DFT (LDA) gives Al_S in gallium(II) sulfide (R3̄m, rhombohedral) (on 1 of 26 sublattice sites) (remark: doubtful: it includes the strain energy of another functional's geometry) a substitution energy of 4.11 eV.

hybrid DFT (HSE06) predicts that Nb_Ta in tantalum ruthenium arsenide Ta₂Ru₅As (Pbam, orthorhombic) (on 1 of 8 sublattice sites) has a substitution energy of 0.24 eV.

DFT (PBEsol) gives Br substituting for S in WSTe (F-43m) (1 in 16) a substitution energy of 0.86 eV.

DFT (r2SCAN) gives Bi substituting for S in orthorhombic AgCNS (Pnnm) (1 in 8) a substitution energy of 2.09 eV.

DFT (PBEsol) gives Ir_Nb in L12 NbRu₃ (on 1 of 8 sublattice sites) (remark: doubtful) a substitution energy of 0.85 eV.

PET-OMat-S (machine-learned potential) predicts that Sn substituting for In (10-fold site) in AgIn3 (Pm-3m) (1 in 18) has a substitution energy of 0.10 eV.

optPBE-vdW gives Sb substituting for Te in KTlTe2 (I4/mcm) (1 in 16) (remark: doubtful: it includes the strain energy of another functional's geometry) a substitution energy of 1.32 eV.

HSE06+D3(BJ) predicts that Sb_Bi (site 1 of 2) in bismuth disulfide (C2/m, monoclinic) (on 1 of 12 sublattice sites) (remark: doubtful: it includes the strain energy of another functional's geometry) has a substitution energy of 0.37 eV.

DFT (LDA) gives Nb_Mo in Zr-Mo-Zn compound ZrMoZn₄ (F4̄3m, cubic) (on 1 of 4 sublattice sites) (remark: doubtful: it includes the strain energy of another functional's geometry) a substitution energy of -0.09 eV.

BEEF-vdW predicts that S substituting for P (3-fold site) in CsCdInP2 (C2/m) (1 in 12) (remark: doubtful: it includes the strain energy of another functional's geometry) has a substitution energy of -0.85 eV.

DFT (PBEsol) predicts that Zr_La in Ba-Mg-La compound Ba₃Mg₄La (P4/mmm, tetragonal) (on 1 of 4 sublattice sites) has a substitution energy of 0.85 eV.

DFT (r2SCAN) predicts that Br_Te (site 3 of 6) in CdZn₃STe₃ (Pm, monoclinic) (on 1 of 12 sublattice sites) has a substitution energy of 0.64 eV.